Calculated properties

Formula; Space group; System; Method; Remark; Result
RbAs4N3O6; P6/mmm, hexagonal; on the lattice of KAs4N3O6; SOGGA; -; calculated E_gap 2.82 eV
CTe2; Cmce, orthorhombic; -; optB88-vdW; -; atomic volume 34.6 Å^3/atom
Ba2SrCl6; P-62m; on the lattice of Ba2SrBr6; r2SCAN meta-GGA; -; calculated minimum vertical band gap 4.877 eV
Y3AsOS2; C2/m; -; r2SCAN meta-GGA; -; "volumetric mass density 4.635 g/cm³; mean NN distance 2.551 Å; a 19.14 Å; lattice constant b 3.912 Å; lattice constant c 8.339 Å; lattice parameter β (conventional cell) 104.5 degrees"
NiAu; R-3m, rhombohedral; on the lattice of PtAu; PBEsol+DMFT; -; "largest screened d-shell local moment in the paramagnetic phase 0.703 Bohr magnetons; max. d-shell μ_inst 1.036 Bohr magnetons; ratio of the quasiparticle effective mass to the band mass 5.955"
VMo2O8; P-3m1, trigonal; -; r2SCAN+rVV10; -; "volumetric mass density 3.890 g/cm³; mean NN distance 1.770 Å; a 5.581 Å; lattice constant c 5.867 Å; ⟨d⟩ from the V site to its 6 NNs 1.887 Å"
ordered In0.2Ga0.8P0.8Sb0.2; R3m, rhombohedral; -; PET-OMAD-S (machine-learned potential); -; bulk modulus B 67 GPa
CsRb2CdF5; Immm, orthorhombic; -2.25% biaxial strain in the (100) plane; DFT (PBEsol); -; atomic volume 20.0 Å^3/atom
KBaHgSb; P-43m; -; TASK; -; calculated E_gap 1.70 eV
As5P; -; sheet, +0.75% biaxial strain in its plane; DFT (PBEsol); doubtful; IP 4.13 eV
W2VSnS8; Imm2, orthorhombic; -2.25% biaxial strain in the (010) plane; HSE12s; -; net magnetic moment μ 0.13 μB/atom
pyrochlore Y2V2O7; -; -; r2SCAN meta-GGA; -; "electronic DOS in a window of about ±0.4 eV centered on the Fermi energy 0.466 states/eV per atom; spin polarization around the Fermi energy 100 %; max. atomic spin moment ms 1.059 Bohr magnetons"
W3S2Se2Te2; P3m1, trigonal; -3% biaxial strain in the (0001) plane, other dimensions held; MACE-MPA-0+D3(BJ) (machine-learned potential); -; "E_strain 24.36 meV/atom; ⟨σ∥⟩ (tension positive) -6.619 GPa"
C10H14FeN4O12; P-1; at 4 GPa; HSE06 hybrid DFT; -; calculated E_gap 1.57 eV
Zr2CoSb; P2_1/m, monoclinic; -; DFT (PBEsol); without LO-TO splitting; highest-frequency Γ mode without LO–TO splitting 231 1/cm
Y4LuSb5; I4/m, tetragonal; -; r2SCAN meta-GGA; -; E_form -1.37 eV atom⁻¹